Relaxed structures from a DFT study of interstitial O near the interface of monoclinic ZrO2(001) on amorphous SiO2

They can include metastable forms and reference structures, such as a clean host or a free molecule. Learned potentials proposed many of the starting structures, and made any amorphous part.

A periodic cell (O179Si39Zr50, charge +2, net moment 2 μB), relaxed in r2SCAN:
268
Lattice="11.5549 0 0 0.1303 11.6515 0 0 0 26.6745" pbc="T T T"
O 10.611 1.836 0.124
O 0.571 4.094 0.053
O 2.926 8.673 0.086
O 8.049 8.886 0.108
O 3.492 11.388 0.065
O 1.195 6.786 0.19
O 6.26 4.148 0.31
O 2.832 2.267 0.502
O 9.775 5.335 0.538
O 0.63 9.37 0.483
O 7.533 0.254 0.639
Zr 5.767 11.461 0.65
O 5.509 7.038 0.8
Zr 3.575 6.796 0.989
Zr 10.122 9.056 0.977
Zr 0.833 2.229 1.234
Zr 7.874 4.498 1.236
Zr 9.229 0.76 1.411
Zr 4.805 3.179 1.364
Zr 2.464 10.157 1.536
Zr 0.177 5.609 1.572
Zr 6.913 8.021 1.662
O 1.24 0.295 1.804
O 3.705 4.888 1.784
O 8.427 2.691 1.854
O 5.964 9.787 1.913
O 10.791 7.404 2.046
O 5.553 1.453 2.38
O 10.248 10.762 2.449
O 7.848 6.194 2.475
O 0.953 3.797 2.557
O 3.357 8.432 2.591
O 8.734 8.713 2.749
O 10.949 1.734 2.776
O 6.394 4.028 2.849
O 1.786 6.308 2.805
O 3.939 11.037 2.782
O 3.574 2.829 3.237
O 10.434 5.128 3.241
O 8.224 0.53 3.318
O 1.279 9.784 3.277
O 5.977 7.622 3.525
Zr 7.243 2.292 3.708
Zr 2.696 4.622 3.707
Zr 9.621 7.005 3.729
Zr 0.385 11.626 3.682
Zr 4.929 9.408 3.757
Zr 4.051 1.038 4.024
Zr 1.832 7.985 4.128
Zr 8.797 10.367 4.122
Zr 10.984 3.363 4.16
Zr 6.419 5.715 4.17
O 2 0.74 4.459
O 4.412 5.393 4.516
O 6.777 10.08 4.516
O 8.979 2.993 4.591
O 11.373 7.564 4.627
O 5.943 1.299 5.078
O 1.341 3.633 5.128
O 8.318 5.95 5.149
O 10.679 10.604 5.126
O 3.712 8.285 5.193
O 11.282 1.441 5.39
O 6.712 3.781 5.431
O 2.131 6.093 5.438
O 9.085 8.427 5.421
O 4.466 10.779 5.38
O 3.661 2.066 5.93
O 1.421 9.055 5.94
O 10.616 4.436 5.982
O 8.407 11.41 6.006
O 6.048 6.639 6.096
Zr 1.651 1.718 6.308
Zr 6.391 11.03 6.326
Zr 8.598 4.063 6.385
Zr 4.01 6.388 6.396
Zr 10.998 8.673 6.381
Zr 5.4 2.748 6.731
Zr 10.047 0.394 6.782
Zr 0.82 5.091 6.781
Zr 7.802 7.391 6.799
Zr 3.186 9.705 6.763
O 2.231 11.515 7.121
O 4.471 4.555 7.193
O 6.845 9.186 7.169
O 9.186 2.275 7.311
O 11.477 6.901 7.311
O 6.345 1.055 7.733
O 1.69 3.387 7.749
O 8.682 5.704 7.813
O 4.095 8.015 7.829
O 11.028 10.332 7.777
O 0.171 1.271 7.99
O 4.897 10.592 7.978
O 7.133 3.634 8.05
O 2.523 5.951 8.078
O 9.482 8.246 8.102
O 2.039 9.319 8.541
O 4.338 2.413 8.577
O 8.991 0.069 8.685
O 11.224 4.717 8.66
O 6.77 7.089 8.762
Zr 1.172 11.155 8.937
Zr 7.999 1.857 8.968
Zr 3.41 4.228 9.007
Zr 5.794 8.882 9.007
Zr 10.331 6.546 9.088
Zr 4.809 0.577 9.32
Zr 0.242 2.919 9.366
Zr 7.192 5.241 9.462
Zr 2.627 7.586 9.468
Zr 9.529 9.849 9.467
O 2.819 0.151 9.742
O 7.531 9.648 9.817
O 5.199 4.888 9.942
O 0.572 7.154 10.013
O 6.686 0.833 10.35
O 9.775 2.155 10.255
O 2.059 3.212 10.326
O 9.058 5.431 10.448
O 0.595 1.05 10.477
O 4.504 7.786 10.466
O 11.392 10.247 10.495
O 7.485 3.306 10.594
O 5.24 10.296 10.589
O 2.914 5.62 10.662
O 9.831 8.012 10.799
O 4.386 1.624 11.113
O 2.176 8.937 11.121
O 11.339 3.886 11.294
O 9.14 10.943 11.393
Zr 2.408 1.173 11.546
Zr 10.474 0.581 11.56
O 6.795 6.152 11.63
Zr 0.22 8.298 11.646
Zr 9.285 3.759 11.724
Zr 4.781 5.94 11.706
Zr 7.137 10.58 11.719
Zr 6.194 2.258 11.858
Zr 3.91 9.548 11.969
Zr 1.578 4.619 12.051
O 1.511 6.902 12.484
Zr 8.469 7.125 12.499
O 7.553 8.839 12.458
O 3.012 11.212 12.462
O 4.996 3.856 12.561
O 0.412 0.388 12.939
O 2.529 2.87 12.903
O 7.294 0.77 12.965
O 9.685 1.86 13.03
O 3.98 7.801 13.106
O 5.523 10.648 13.14
O 7.616 3.204 13.169
O 9.476 5.111 13.179
O 3.3 5.436 13.314
O 10.639 7.271 13.253
Si 3.985 3.092 13.615
Si 2.695 6.914 13.596
O 4.754 1.59 13.667
O 0.486 4.906 13.666
Si 8.24 1.84 13.809
Si 10.733 5.765 14.016
O 1.161 9.647 13.993
Si 4.996 0.051 14.306
Si 0.556 11.193 14.294
O 8.155 7.034 14.466
O 10.599 10.924 14.845
O 2.071 7.365 15.02
O 3.844 11.047 14.998
O 3.873 3.554 15.108
O 8.116 1.735 15.414
Si 1.335 8.748 15.411
O 1.322 0.22 15.452
O 6.049 0.255 15.491
O 10.568 5.586 15.605
O 8.809 9.216 15.793
O 11.093 2.557 15.897
Si 8.196 7.701 15.929
O 11.379 8.666 15.946
Si 10.253 9.851 16.051
Si 2.73 11.124 16.145
O 0.581 3.079 16.201
Si 6.801 1.386 16.364
O 2.25 9.599 16.439
O 6.712 7.791 16.523
O 5.899 2.724 16.568
Si 4.508 3.578 16.588
O 4.688 5.142 16.917
O 9.047 6.925 17.088
Si 10.338 5.958 17.171
O 3.169 0.252 17.408
O 3.38 2.908 17.518
O 10.372 10.583 17.467
O 0.101 6.725 17.71
O 4.507 7.74 17.732
O 7.14 0.733 17.794
Si 6.022 8.34 17.871
O 6.288 9.93 17.909
Si 4.139 6.179 18.046
O 10.127 4.726 18.24
O 2.557 6.019 18.21
Si 2.964 1.58 18.328
O 1.417 1.601 18.743
Si 7.036 11.086 18.775
Si 1.168 6.454 18.894
Si 10.129 10.69 19.072
O 6.602 7.755 19.277
O 8.518 10.677 19.317
O 4.919 5.733 19.386
O 3.987 1.508 19.547
O 10.714 0.391 19.575
Si 10.773 4.415 19.736
O 1.377 7.801 19.739
O 0.592 5.27 19.829
O 10.859 9.457 19.837
Si 0.319 1.46 19.931
O 11.114 2.871 20.019
O 6.014 11.369 19.996
Si 6.123 6.483 20.155
O 7.374 5.498 20.364
Si 0.718 9.032 20.527
O 1.794 10.255 20.492
Si 4.817 0.725 20.682
O 9.793 4.855 20.942
O 1.141 1.016 21.279
O 5.763 1.786 21.434
O 3.66 0.01 21.6
Si 8.329 5.007 21.574
O 5.51 6.879 21.61
Si 2.184 11.351 21.64
O 7.743 3.576 22.132
O 5.239 4.253 22.068
O 0.488 8.625 22.084
Si 6.232 3.007 22.36
Si 5.081 5.746 22.683
O 8.334 6.155 22.745
O 1.728 10.701 23.079
O 3.589 5.867 23.228
Si 0.761 9.422 23.464
O 6.058 2.422 23.875
O 6.059 5.865 23.973
Si 7.476 6.605 24.058
O 10.904 9.889 24.077
O 7.246 8.185 24.31
O 10.217 0.688 24.418
O 1.75 4.647 24.423
O 11.335 2.981 24.482
O 3.552 1.411 24.628
Si 3.256 5.147 24.644
O 1.378 8.461 24.62
O 8.391 10.466 24.568
O 10.837 5.515 24.815
Si 4.844 2.396 24.919
Si 9.912 10.846 24.886
O 4.199 3.869 25.007
Si 0.358 4.356 25.115
Si 11.198 1.605 25.27
Si 7.394 9.439 25.336
O 8.254 6.036 25.375
O 1.146 1.054 25.728
O 3.479 6.166 25.83
Si 9.803 6.23 25.827
O 6.053 10.219 25.772
Si 2.784 1.066 26.014
O 10.246 7.744 26.074
Si 1.424 8.267 26.221
O 5.293 1.804 26.386
O 10.066 10.844 26.513

A periodic cell (O179Si39Zr50), relaxed in r2SCAN:
268
Lattice="11.5549 0 0 0.1303 11.6515 0 0 0 26.6745" pbc="T T T"
O 10.614 1.852 0.122
O 0.554 4.116 0.069
O 2.931 8.697 0.12
O 8.046 8.904 0.107
O 3.499 11.417 0.068
O 1.192 6.804 0.234
O 6.268 4.182 0.31
O 2.827 2.299 0.499
O 9.77 5.373 0.535
O 0.63 9.394 0.517
O 7.538 0.288 0.605
Zr 5.773 11.495 0.659
O 5.503 7.072 0.8
Zr 3.574 6.823 1.046
Zr 10.116 9.085 1.001
Zr 0.828 2.258 1.25
Zr 7.874 4.531 1.25
Zr 9.223 0.791 1.409
Zr 4.812 3.21 1.376
Zr 0.167 5.633 1.604
Zr 2.47 10.19 1.563
Zr 6.904 8.051 1.677
O 1.243 0.328 1.797
O 8.433 2.725 1.842
O 3.714 4.914 1.798
O 5.964 9.827 1.908
O 10.783 7.433 2.051
O 5.546 1.474 2.359
O 10.238 10.792 2.428
O 7.839 6.226 2.479
O 0.952 3.823 2.569
O 3.355 8.46 2.608
O 10.943 1.765 2.773
O 6.393 4.052 2.849
O 1.791 6.332 2.819
O 8.728 8.739 2.752
O 3.939 11.066 2.793
O 3.586 2.868 3.24
O 10.426 5.163 3.245
O 8.205 0.562 3.283
O 1.282 9.825 3.286
O 5.964 7.657 3.517
Zr 0.259 0.018 3.695
Zr 7.25 2.331 3.722
Zr 2.7 4.657 3.739
Zr 9.619 7.046 3.758
Zr 4.931 9.451 3.781
Zr 4.046 1.078 4.04
Zr 8.786 10.41 4.12
Zr 10.988 3.398 4.182
Zr 6.418 5.753 4.189
Zr 1.831 8.019 4.155
O 1.998 0.794 4.446
O 4.411 5.437 4.514
O 6.768 10.106 4.517
O 8.978 3.031 4.58
O 11.372 7.593 4.631
O 5.938 1.356 5.058
O 1.346 3.685 5.131
O 8.318 6.001 5.147
O 10.667 10.663 5.079
O 3.711 8.343 5.194
O 11.293 1.498 5.386
O 6.716 3.835 5.43
O 2.137 6.145 5.448
O 9.093 8.477 5.438
O 4.473 10.833 5.389
O 3.659 2.108 5.931
O 1.416 9.091 5.942
O 8.39 11.484 5.936
O 10.615 4.486 5.975
O 6.045 6.703 6.081
Zr 1.65 1.771 6.336
Zr 6.389 11.083 6.348
Zr 8.597 4.108 6.405
Zr 4.004 6.446 6.424
Zr 10.997 8.709 6.416
Zr 5.399 2.802 6.745
Zr 10.028 0.437 6.755
Zr 0.815 5.136 6.817
Zr 7.798 7.438 6.83
Zr 3.177 9.759 6.783
O 2.22 11.568 7.091
O 4.462 4.613 7.182
O 6.878 9.263 7.191
O 9.18 2.322 7.277
O 11.503 6.963 7.345
O 6.305 1.105 7.703
O 1.688 3.426 7.742
O 10.993 10.393 7.68
O 8.673 5.743 7.803
O 4.07 8.065 7.811
O 0.156 1.312 8.009
O 7.138 3.67 8.045
O 4.886 10.633 7.989
O 2.509 5.998 8.088
O 9.486 8.261 8.149
O 2.032 9.393 8.549
O 8.876 0.08 8.553
O 4.346 2.497 8.582
O 11.238 4.766 8.654
O 6.741 7.135 8.719
Zr 8.029 1.914 8.989
Zr 3.408 4.3 9.025
Zr 5.758 8.934 9.02
Zr 1.175 11.246 8.963
Zr 10.389 6.606 9.186
Zr 4.781 0.652 9.335
Zr 0.198 2.95 9.41
Zr 7.239 5.302 9.45
Zr 9.46 9.938 9.424
Zr 2.539 7.651 9.512
O 2.803 0.276 9.719
O 5.223 5.001 9.89
O 7.476 9.586 9.89
O 9.783 2.254 10.142
O 0.569 7.177 10.101
O 11.314 10.358 10.246
O 6.68 0.907 10.323
O 2.046 3.279 10.313
O 9.094 5.449 10.423
O 4.465 7.889 10.437
O 0.579 1.095 10.587
O 7.492 3.386 10.587
O 5.213 10.38 10.612
O 2.942 5.697 10.667
O 9.848 8.049 10.942
O 4.416 1.713 11.124
O 2.114 8.97 11.16
O 9.003 11.098 11.201
O 11.349 3.991 11.273
Zr 2.418 1.375 11.641
Zr 4.856 6.077 11.638
O 6.862 6.333 11.567
Zr 10.59 0.303 11.686
Zr 9.32 3.74 11.7
Zr 7.097 10.619 11.746
Zr 6.221 2.312 11.853
Zr 0.202 8.398 11.914
Zr 1.574 4.716 12.036
Zr 3.846 9.658 11.978
O 2.866 11.257 12.388
O 5.242 4.089 12.495
O 1.579 6.907 12.61
Zr 8.51 7.22 12.569
O 7.597 8.959 12.612
O 2.769 3.183 12.787
O 11.096 10.186 12.757
O 7.28 0.777 12.976
O 9.7 1.779 12.976
O 4.038 7.871 13.081
O 7.701 3.208 13.153
O 9.511 5.112 13.161
O 5.376 10.837 13.177
O 0.387 0.443 13.262
O 3.484 5.47 13.31
O 1.175 1.638 13.352
O 10.666 7.245 13.424
O 4.92 1.917 13.634
Si 4.145 3.509 13.574
Si 2.831 6.922 13.644
O 0.534 4.882 13.703
Si 8.278 1.824 13.779
Si 10.757 5.694 14.056
O 1.339 9.33 14.076
Si 0.346 10.718 14.247
Si 4.946 0.359 14.267
O 8.122 6.986 14.528
O 3.514 0.184 14.939
O 4.055 3.786 15.124
O 10.519 10.44 15.098
O 2.387 7.221 15.169
O 8.122 1.757 15.395
O 5.996 0.338 15.487
Si 1.758 8.67 15.543
O 1.179 11.408 15.544
O 10.59 5.423 15.645
Si 8.209 7.349 16.09
Si 2.682 11.218 16.058
O 2.903 9.602 16.195
Si 6.814 1.423 16.355
O 9.262 8.548 16.356
O 0.397 8.643 16.396
Si 10.545 9.495 16.401
Si 4.528 3.604 16.642
O 6.749 7.768 16.609
O 5.925 2.758 16.664
O 8.691 6.166 17.118
O 4.67 5.12 17.164
Si 10.195 5.581 17.21
O 3.323 2.857 17.413
O 2.898 0.231 17.475
O 4.47 7.756 17.736
O 10.499 10.397 17.721
O 7.183 0.724 17.762
O 11.302 6.58 17.857
Si 5.987 8.351 17.893
O 6.284 9.938 17.914
O 2.393 6.13 18.148
Si 4.003 6.241 18.126
Si 2.848 1.606 18.313
O 10.207 4.312 18.254
O 1.335 1.778 18.838
Si 7.032 11.109 18.76
Si 0.981 6.415 18.892
Si 10.105 10.678 19.248
O 6.504 7.8 19.341
O 8.483 10.712 19.385
O 3.902 1.523 19.519
O 4.655 5.913 19.572
O 10.693 0.408 19.672
O 1.153 7.775 19.723
Si 10.76 4.295 19.811
O 0.571 5.178 19.856
O 5.992 11.437 19.954
Si 0.304 1.457 20.051
Si 5.988 6.554 20.227
O 10.736 9.506 20.18
O 11.085 2.827 20.367
O 7.209 5.509 20.357
O 1.775 10.163 20.541
Si 4.766 0.755 20.635
Si 0.648 8.985 20.635
O 9.682 4.911 20.85
O 1.174 0.94 21.333
O 5.664 1.85 21.403
Si 8.233 5.035 21.52
O 3.803 11.612 21.565
O 5.504 6.956 21.726
Si 2.209 11.272 21.659
O 7.684 3.592 22.086
O 5.192 4.31 22.111
O 0.559 8.515 22.183
Si 6.171 3.041 22.345
O 8.269 6.173 22.703
Si 5.058 5.793 22.76
O 1.79 10.637 23.113
O 3.566 5.926 23.294
Si 0.799 9.386 23.52
O 6.033 2.434 23.852
O 6.052 5.878 24.037
Si 7.468 6.631 24.053
O 10.938 9.902 24.078
O 7.238 8.21 24.303
O 10.229 0.697 24.411
O 1.749 4.635 24.445
O 11.316 3.004 24.493
O 3.545 1.439 24.631
O 8.415 10.464 24.554
Si 3.24 5.169 24.694
O 1.394 8.44 24.682
O 10.855 5.55 24.821
Si 4.837 2.42 24.922
Si 9.932 10.851 24.885
O 4.205 3.897 25.011
Si 0.349 4.371 25.134
Si 11.2 1.619 25.274
O 8.283 6.068 25.341
Si 7.398 9.462 25.337
O 1.148 1.069 25.715
Si 9.818 6.27 25.829
O 6.063 10.255 25.76
O 3.452 6.172 25.886
Si 2.782 1.092 26.023
O 10.258 7.784 26.072
Si 1.427 8.282 26.281
O 5.297 1.836 26.381
O 10.076 10.858 26.506

A periodic cell (O179Si39Zr50, charge -1, net moment 1 μB), relaxed in r2SCAN:
268
Lattice="11.5549 0 0 0.1303 11.6515 0 0 0 26.6745" pbc="T T T"
O 10.608 1.864 0.115
O 0.559 4.131 0.065
O 2.918 8.714 0.114
O 8.034 8.909 0.11
O 3.494 11.423 0.065
O 1.193 6.814 0.211
O 6.247 4.197 0.301
O 2.815 2.305 0.5
O 9.762 5.369 0.548
O 0.615 9.402 0.511
O 7.523 0.266 0.652
Zr 5.749 11.494 0.691
O 5.49 7.058 0.826
Zr 3.554 6.829 1.033
Zr 10.101 9.095 1
Zr 7.851 4.536 1.248
Zr 0.818 2.271 1.252
Zr 9.215 0.804 1.424
Zr 4.806 3.22 1.391
Zr 0.168 5.649 1.61
Zr 2.461 10.2 1.568
Zr 6.895 8.047 1.692
O 1.229 0.338 1.788
O 8.405 2.725 1.818
O 3.681 4.913 1.767
O 5.943 9.812 1.899
O 10.766 7.44 2.032
O 5.545 1.477 2.373
O 10.229 10.797 2.422
O 7.84 6.223 2.489
O 0.948 3.829 2.567
O 3.35 8.464 2.603
O 8.717 8.748 2.744
O 10.93 1.781 2.764
O 6.373 4.062 2.838
O 1.789 6.347 2.805
O 3.943 11.08 2.776
O 8.241 0.595 3.335
O 3.595 2.884 3.25
O 10.465 5.196 3.278
O 1.284 9.841 3.284
O 5.982 7.671 3.542
Zr 0.243 0.03 3.692
Zr 7.239 2.35 3.738
Zr 2.692 4.667 3.74
Zr 9.608 7.057 3.762
Zr 4.92 9.454 3.79
Zr 4.048 1.082 4.056
Zr 8.763 10.403 4.131
Zr 10.98 3.406 4.197
Zr 6.416 5.748 4.208
Zr 1.832 8.03 4.164
O 1.99 0.808 4.427
O 8.964 3.126 4.515
O 4.402 5.46 4.495
O 6.743 10.149 4.485
O 11.366 7.631 4.599
O 5.949 1.35 5.078
O 1.353 3.703 5.129
O 10.661 10.669 5.073
O 8.326 6.002 5.164
O 3.714 8.348 5.203
O 11.277 1.501 5.357
O 6.694 3.834 5.416
O 2.134 6.166 5.438
O 9.072 8.476 5.414
O 4.45 10.842 5.381
O 3.658 2.094 5.935
O 1.41 9.097 5.94
O 8.383 11.348 6.004
O 10.623 4.403 6.06
O 6.047 6.657 6.104
Zr 1.643 1.775 6.322
Zr 8.574 4.093 6.429
Zr 4.004 6.44 6.438
Zr 10.977 8.736 6.394
Zr 6.364 11.072 6.37
Zr 10.005 0.447 6.748
Zr 5.407 2.787 6.776
Zr 0.826 5.175 6.826
Zr 7.801 7.426 6.848
Zr 3.169 9.766 6.801
O 8.951 2.194 7.074
O 6.79 9.207 7.133
O 2.201 11.577 7.082
O 4.438 4.591 7.167
O 11.459 6.976 7.278
O 6.294 1.075 7.738
O 1.698 3.424 7.742
O 11.007 10.391 7.69
O 8.688 5.724 7.836
O 4.07 8.061 7.825
O 0.128 1.352 7.956
O 7.087 3.686 8.034
O 4.857 10.632 7.991
O 2.524 6.01 8.077
O 9.469 8.285 8.107
O 9.006 0.14 8.643
O 4.333 2.478 8.595
O 2.047 9.412 8.557
O 11.44 4.917 8.733
O 6.748 7.129 8.746
Zr 1.113 11.246 8.94
Zr 8.037 1.903 9.024
Zr 3.393 4.289 9.036
Zr 5.743 8.915 9.022
Zr 10.377 6.643 9.168
Zr 4.767 0.637 9.377
Zr 0.255 2.992 9.354
O 9.698 3.141 9.411
Zr 7.182 5.275 9.477
Zr 2.548 7.663 9.534
Zr 9.506 9.924 9.46
O 2.743 0.268 9.739
O 7.485 9.672 9.752
O 5.152 4.996 9.901
O 0.569 7.279 10.026
O 6.671 0.852 10.346
O 11.396 10.289 10.284
O 2.096 3.251 10.355
O 0.467 1.13 10.517
O 9.032 5.589 10.511
O 4.486 7.825 10.48
O 7.333 3.426 10.599
O 5.208 10.326 10.593
O 2.87 5.683 10.686
O 9.291 1.733 10.874
O 9.844 8.071 10.854
O 4.395 1.651 11.158
O 2.175 8.975 11.186
O 11.359 3.842 11.318
O 9.096 10.841 11.327
Zr 2.329 1.207 11.614
Zr 9.297 3.751 11.576
O 6.766 6.154 11.615
Zr 4.776 5.979 11.715
Zr 7.146 10.543 11.703
Zr 10.622 0.273 11.829
Zr 6.254 2.222 11.889
Zr 0.188 8.45 11.861
Zr 3.934 9.541 12.019
Zr 1.593 4.638 12.079
Zr 8.506 7.093 12.438
O 7.489 8.759 12.391
O 3.149 11.255 12.421
O 5.091 3.856 12.617
O 1.507 6.96 12.616
O 11.258 10.16 12.841
O 2.586 2.912 12.909
O 0.758 0.584 13.048
O 7.273 0.678 13.019
O 7.85 3.038 13.09
O 9.473 5.042 13.135
O 4.046 7.747 13.117
O 5.565 10.584 13.181
O 3.312 5.419 13.313
O 10.605 7.205 13.311
O 9.821 1.373 13.389
Si 4.042 3.081 13.616
O 4.793 1.572 13.719
O 0.491 4.872 13.688
Si 2.744 6.906 13.659
Si 8.329 1.667 13.847
Si 10.699 5.681 14.003
O 1.592 9.559 14.164
Si 0.658 11.014 14.172
Si 5.041 0.012 14.321
O 8.135 6.975 14.441
O 3.893 3.547 15.116
O 10.833 10.901 15.11
O 3.939 10.964 15.052
O 2.304 7.284 15.177
O 1.409 0.122 15.424
O 6.069 0.225 15.54
O 8.069 1.765 15.455
O 10.528 5.436 15.602
Si 1.587 8.696 15.559
O 9.009 9.08 15.777
Si 8.252 7.642 15.888
O 11.599 8.564 16.013
Si 10.445 9.725 16.118
Si 2.784 11.098 16.157
Si 6.786 1.383 16.39
O 6.779 7.852 16.511
Si 4.483 3.574 16.601
O 2.414 9.574 16.646
O 5.854 2.698 16.652
O 4.682 5.14 16.933
Si 10.303 5.832 17.149
O 9.01 6.794 17.079
O 3.225 0.302 17.399
O 3.326 2.963 17.547
O 10.406 10.304 17.62
O 11.617 6.596 17.709
O 4.553 7.731 17.722
O 7.145 0.747 17.837
Si 6.062 8.347 17.852
O 6.283 9.94 17.947
Si 4.143 6.188 18.045
Si 2.944 1.598 18.312
O 10.099 4.624 18.26
O 2.561 6.055 18.251
O 1.391 1.591 18.734
Si 7.026 11.103 18.798
Si 1.13 6.402 18.893
Si 10.101 10.615 19.156
O 6.63 7.75 19.267
O 4.917 5.744 19.396
O 8.488 10.681 19.386
O 10.701 0.345 19.568
O 3.936 1.549 19.573
Si 10.758 4.357 19.747
O 1.257 7.758 19.745
O 0.592 5.195 19.831
Si 0.301 1.415 19.916
O 5.988 11.4 20.009
O 11.084 2.817 20.069
Si 6.128 6.495 20.148
O 10.775 9.451 20.073
O 7.371 5.501 20.372
O 1.779 10.187 20.522
Si 0.681 8.981 20.598
Si 4.781 0.75 20.679
O 9.787 4.835 20.956
O 1.126 0.969 21.264
O 5.716 1.81 21.455
Si 8.324 5.013 21.583
O 5.517 6.903 21.605
Si 2.172 11.315 21.637
O 3.773 11.645 21.592
O 7.72 3.588 22.142
O 5.223 4.285 22.075
O 0.547 8.548 22.157
Si 6.203 3.031 22.372
Si 5.076 5.781 22.688
O 8.332 6.173 22.744
O 1.73 10.691 23.089
O 3.587 5.918 23.237
Si 0.767 9.418 23.5
O 6.042 2.46 23.888
O 6.061 5.898 23.969
Si 7.478 6.641 24.062
O 10.896 9.91 24.054
O 7.241 8.22 24.308
O 10.224 0.712 24.406
O 1.74 4.708 24.436
O 11.351 3.008 24.488
O 3.543 1.456 24.637
O 8.389 10.489 24.559
Si 3.248 5.208 24.664
O 1.376 8.486 24.668
O 10.821 5.537 24.823
Si 4.829 2.442 24.941
Si 9.912 10.869 24.881
O 4.187 3.918 24.994
Si 0.353 4.39 25.133
Si 11.203 1.626 25.272
Si 7.384 9.477 25.349
O 8.254 6.069 25.372
O 1.145 1.061 25.707
O 3.478 6.229 25.839
Si 9.801 6.267 25.844
O 6.048 10.267 25.769
Si 2.776 1.099 26.026
O 10.241 7.782 26.065
Si 1.417 8.301 26.268
O 5.285 1.852 26.397
O 10.066 10.869 26.497
